r²SCAN+rVV10 gives a P atom (bonded to 3 Ru of the surface) of reacted PH3 (split into P (on Ru) and 3 × H (on Ru)) on clean Ru(0001) surface (surface coverage 0.99 nm⁻²) (remark: other products may be lower) a length of the P-Ru bond to the substrate of 2.28 angstrom and a z − z(top heavy atom of the adsorbate-free surface) of 1.7 angstrom.